At the r2SCAN level, rhombohedral Ag2TaNbO6 (silver tantalum niobium oxide) [R3] shows a conduction-band effective mass of 0.76 m_e.